Calculated properties

compound; space group; case; theory; result
ZrMnGe(001) slab; I4/mmm, tetragonal; 13.5 Å thick layer; PBEsol+DMFT; "maximum long-time d-shell magnetic moment in the paramagnetic phase 2.905 μB; maximum equal-time d-shell moment 3.259 μB"
Zn2SnSe4; I-42m, tetragonal; neutral Vac_{Se}, 35-site supercell; PBEsol; "calculated widest DOS gap near the Fermi level EF 0.993 eV; calculated gap between the highest occupied and lowest unoccupied levels 0.993 eV"